1. an O vacancy near the interface of GeO2 on Ge(001), 2.1 Å into the amorphous GeO2 from interface 1, total charge +1, reaction: Ge-H-Ge → Ge-Ge + H on a nearby anion: r2SCAN + harmonic transition-state theory (remark: one path at one site in one model; the products have a lower arrangement; only H's modes are counted; no tunnelling; not checked against measurements) reverse H/D kinetic isotope effect at 125 °C 4.8, reverse H/D kinetic isotope effect at 400 °C 2.6
2. V_N near the interfaces of Si$_{3}$N$_{4}$ on polar-terminated Al$_{0.25}$Ga$_{0.75}$N, 5.9 Å into the Al0.25Ga0.75N from interface 2, the N face, (000-1), of Al0.25Ga0.75N against Si3N4, total charge +1, reaction: the N vacancy + H2 → 2 H on its cations: r2SCAN + harmonic transition-state theory (remark: one path at one site in one model; only H's modes are counted, with one too many at the saddle; no tunnelling; not checked against measurements) reverse H/D kinetic isotope effect at 125 °C 0.6, reverse H/D kinetic isotope effect at 400 °C 0.7
3. single O vacancy in the near-interface region of an amorphous Al$_{2}$O$_{3}$/(-201)-oriented β-Ga$_{2}$O$_{3}$ structure, 3.1 Å into the amorphous Al2O3 from interface 1, total charge +2, reaction: H in the O vacancy + H on a nearby anion → the vacancy + H2: r2SCAN + harmonic transition-state theory (remark: one path at one site in one model; only H's modes are counted, with one too many at the saddle; no tunnelling; not checked against measurements) reverse H/D kinetic isotope effect at 125 °C 1.6, reverse H/D kinetic isotope effect at 400 °C 1.4
4. a Ge dangling bond (backed by two Ge and one O) near the interface of HfO2 on Ge(001), 0.4 Å into the Ge from interface 2, the lower (001) face of Ge against HfO2, total charge 0, reaction: among the atoms of Ge-H + HF, a step that breaks Ge-H, O-Hf, Hf-O, O-H and Hf-F and forms Ge-F, Hf-O and H-H: r2SCAN + harmonic transition-state theory (remark: one path at one site in one model; a more direct path may be much lower; an end point may not be fully relaxed; may include a change elsewhere in the stack; more than one step, with one saddle converged; only H's modes are counted; no tunnelling; not checked against measurements) reverse H/D kinetic isotope effect at 125 °C 2.1, reverse H/D kinetic isotope effect at 400 °C 2.0